Computed values

r²SCAN run on hexagonal Sc₅Bi₃S (space group P6₃/mcm), point defect W_Bi, 8.33% W substitution finished: density of electronic states g(E) within roughly 0.4 eV on either side of the Fermi level = 0.663 states/eV per atom
GAM run on tetragonal V₈O (space group P4₂/mnm) finished: density of electronic states g(E) within roughly 0.4 eV on either side of the Fermi level = 0.984 states/eV per atom